formula	symmetry	functional	smallest distance between the centers of two waveguides for 1550 nm light [nm]
orthorhombic BeOsSi	Fdd2	MPB, on r²SCAN with the gap of HSE06	786